Calculated properties

TlTaF6 [#225] was studied in DFT-r2SCAN, where its mean clamped-ion dielectric constant equals 1.905, its long-wavelength refractive index n∞ averaged over polarisation directions equals 1.380 and its birefringence Δn (ne − no) equals 0.000.
Within DFT-PBEsol, PdNi2InSb [P3m1] is found to have an elastic modulus C33 of 237.1 GPa, an elastic modulus C44 of 51.55 GPa, a ν (Hill average) of 0.339, a polycrystalline P-wave velocity of 4.685 km s⁻¹, a polycrystalline shear wave velocity of 2.312 km s⁻¹ and a Debye temperature (elastic) of 306.0 K.
TiNbVW [F-43m] was studied in PET-OMAD-S (machine-learned potential) (remark: without LO-TO splitting), where its maximum zone-center phonon frequency (no LO-TO splitting) equals 261 cm-1.
Within r²SCAN+rVV10, NiCu2Al [#216] (on the lattice of PtCu2Al) is found to have a net spin moment of 0.00 Bohr magnetons per atom.
Within DFT-r2SCAN, Ga2AlPSb2 [P3m1] is found to have a reciprocal of the direction-averaged inverse hole effective mass of 0.140 m_0.
ordered In2STe1.5Se0.5 [#1] (+2% biaxial strain in the (010) plane, other dimensions held) was studied in DFT-HSE06, where its computed direct band gap equals 1.916 eV, its strain energy Es equals 3.583 meV atom⁻¹ and its average of the two in-plane principal stresses (tension taken as positive) equals 0.819 GPa.
Within DFT (LDA), half-Heusler CoNbSb [#216] (on the lattice of CoZnSb) is found to have a computed Eg of 0.00 eV.
ordered Sc0.25Al0.75N [#38] was studied in DFT (LDA) (remark: doubtful: the cell and its end members may not have kept one structure), where its ΔE_mix vs. P42/mnm AlN and P42/mnm ScN equals 70.25 meV atom⁻¹.
Cs2BaH4 [I4/mmm] was studied in OFR2, where its E_f equals -0.33 eV atom⁻¹.
AuCu2Ag [#47] was studied in optB88-vdW (remark: doubtful: the average over energy may be far from the value at the Fermi level itself, and can even change the other way), where its average DOS within approximately ±0.2 eV of the Fermi level equals 0.280 states/eV per atom.
magnesium orthosilicate [#122] was studied in rigid-ion Morse (force field), where its energy per atom referenced to the Fd-3m structure equals 74.67 meV atom⁻¹.
Within r²SCAN+SOC, Ca2AgPtIn4 [#38] (remark: doubtful: it includes the strain energy of another functional's geometry) is found to have a ΔE_mix vs. Cmcm CaPtIn2 and Cmcm CaAgIn2 of 12.70 meV atom⁻¹.
Ir2Te [#194] was studied in DFT-r2SCAN, where its crystal density equals 15.23 g/cm^3, its mean nearest-neighbour distance equals 2.667 Å, its unit-cell parameter a equals 4.035 Å, its lattice constant c equals 7.922 Å and its mean Ir-site bond distance (CN = 7) equals 2.674 Å.
tetra-auricupride (AuCu) (-1.6% uniaxial strain along [001]) was studied in DFT-r2SCAN (remark: doubtful), where its mean magnitude of the group velocity on the Fermi surface equals 9.923 10⁵ m/s.
Zn3Mg3Se5Te [#156] was studied in PET-OMAD-S (machine-learned potential), where its frequency of the lowest Γ-point optical mode (negative values denote imaginary frequencies) equals 24.72 cm-1.
Within optB86b-vdW, ZrTaMn2 [#65] is found to have a net spin moment of 0.09 Bohr magnetons per atom.
ordered Cd0.2Zn0.8Te [#156] was studied in SG4, where its reciprocal of the direction-averaged inverse hole effective mass equals 0.291 m_0.
NaGaSnO4 [#82] was studied in DFT (LDA), where its reciprocal of the direction-averaged inverse hole effective mass equals 1.037 m_0.
Within DFT-r2SCAN, CdZn4Se2Te3 [R3m] is found to have an electron effective mass m* of 0.11 m_0.
CrAu3 [#221] was studied in rVV10, where its mean atomic volume equals 17.9 Å^3/atom.
Within DFT-PBEsol, Rb2CAs2 [#12] (remark: doubtful) is found to have an electron effective mass m* of 1.03 m_0.
Pd2Al3Sn [#224] was studied in DFT-r2SCAN, where its crystal density equals 6.214 g/cm^3, its mean nearest-neighbour distance equals 2.616 Å, its unit-cell parameter a equals 6.041 Å, its Al–neighbour distance averaged over the 4 closest atoms equals 2.616 Å and its Sn–neighbour distance averaged over the 4 closest atoms equals 2.616 Å.
Within SOGGA, AlSiS3 [#162] is found to have a mean clamped-ion dielectric constant of 6.255, a long-wavelength refractive index n∞ averaged over polarisation directions of 2.501 and a birefringence Δn (ne − no) of -0.671.
Mg2Zr3O8 [#12] was studied in DFT-PBEsol (remark: without LO-TO splitting), where its maximum zone-center phonon frequency (no LO-TO splitting) equals 656 cm-1.